Simulation summary

We ran transition-state theory on RPBE//r2SCAN+rVV10 on the reaction O-Fe(C5H5)* + N2H4 → O-Fe(NHNH2)* + CpH (co-reactant's ligand exchange; following O-H* + FeCp2 → O-Fe(C5H5)* + CpH; the grafted Fe is bonded to one O and one OH of the surface) on α-cristobalite SiO2(101) with 4.9 single silanols per nm² (1.63 nm² cell) (remark: r2SCAN+rVV10 missed its lab check on barriers; a lower path may exist) and found that its log10 of the rate constant in s⁻¹ from the adsorbed state at 400 °C is 2.7.
When the etch step (*N)2(*NH)SiBr + HF(g) → (*N)2(*NH)SiF + HBr(g) (HF replacing Br) on β-Si3N4(0001) with 6.0 NH2 and 6.0 NH per nm² (1.50 nm² cell) is calculated with transition-state theory on RPBE//r2SCAN+rVV10 (remark: r2SCAN+rVV10 missed its lab check on barriers), the log10 of the rate constant in s⁻¹ for reaction from the adsorbed state at 25 °C is -9.4, the log10 of the rate constant in s⁻¹ for reaction from the adsorbed state at 250 °C is 0.5 and the log10 of the rate constant in s⁻¹ for reaction from the adsorbed state at 600 °C is 5.7.